{"compound": "thermal ALD of Ru on Ru(10-11) from Ru(CH2CHCHCH2)(PhEt), then O3", "system": "doses: 10 Pa for 2 s then 100 Pa for 10 s, with 5 s purges, PhEt: ethylbenzene", "method": "a mean-field microkinetic model on RPBE//rev-vdW-DF2 (worse than guessing on published processes)", "remark": "this model missed its lab check; the precursor already loosens a ligand as it lands; the model has no sink for the precursor's carbon, so any that stays limits growth; no sign that the precursor is stable; saturation is unsure, as dense layers rebuild the surface", "upper bound of the ALD temperature window, 50–400 °C scan [°C]": 400}
{"compound": "thermal Ni(dmap)2/HI/H₂ ALD process for Ni on Ni(111)", "system": "doses: 10 Pa for 2 s then 100 Pa for 10 s then 100 Pa for 10 s, with 5 s purges, dmap: 1-dimethylamino-2-propoxide", "method": "a mean-field microkinetic model on rev-vdW-DF2 (worse than guessing on published processes)", "remark": "this model missed its lab check; may miss an oxide, with no Hubbard U; the model has no sink for the precursor's carbon, so any that stays limits growth; no sign that the precursor is stable; the precursor may go on decomposing, so the real window may end far lower; the film may be impure; by-products leave only because the model's crowding weakens their binding", "upper bound of the ALD temperature window, 50–400 °C scan [°C]": 325}
{"compound": "thermally activated iridium ALD on (100)-oriented Ir with (η5-C5H5)Ir(CO)2, O₃ and H₂ dosed in that order", "system": "doses: 10 Pa for 2 s then 100 Pa for 10 s then 100 Pa for 10 s, with 5 s purges", "method": "a mean-field microkinetic model on rev-vdW-DF2 (worse than guessing on published processes)", "remark": "this model missed its lab check; the precursor already loosens a ligand as it lands; the model has no sink for the precursor's carbon, so any that stays limits growth; no sign that the precursor is stable; the precursor may go on decomposing, so the real window may end far lower; the film may be impure; near this end, the outcome rests on a by-product's vapour pressure, which is very unsure; near this end, etching may be this functional's error", "upper bound of the ALD temperature window, 50–400 °C scan [°C]": 375}
{"compound": "thermal ALD of Cu on Cu(111) from Cu(hfac)2, then O3, then H2", "system": "doses: 10 Pa for 2 s then 100 Pa for 10 s then 100 Pa for 10 s, with 5 s purges, hfac: hexafluoroacetylacetonate", "method": "a mean-field microkinetic model on optB88-vdW//rev-vdW-DF2 (worse than guessing on published processes)", "remark": "this model missed its lab check; the precursor already loosens a ligand as it lands; the model has no sink for the precursor's carbon, so any that stays limits growth; no sign that the precursor is stable; saturation is unsure, as dense layers rebuild the surface", "upper bound of the ALD temperature window, 50–400 °C scan [°C]": 400}
{"compound": "thermal atomic layer deposition of NiSi on the Ni/Si-terminated NiSi(010) surface (axes b < a < c) using NiCl₂ followed by SiH₂Cl₂", "system": "doses: 10 Pa for 2 s then 100 Pa for 10 s, with 5 s purges", "method": "a mean-field microkinetic model on optB88-vdW//rev-vdW-DF2 (worse than guessing on published processes)", "remark": "this model missed its lab check; growth may be false or begin too cold, as the functionals may put it too far downhill; growth from the precursor alone may be false; some by-products' volatility is assumed; saturation is unsure, as dense layers rebuild the surface; a dose's limit may be the assumed depth at some temperatures; near this end, the deposit may be partly another silicide or the metal", "upper bound of the ALD temperature window, 50–400 °C scan [°C]": 275}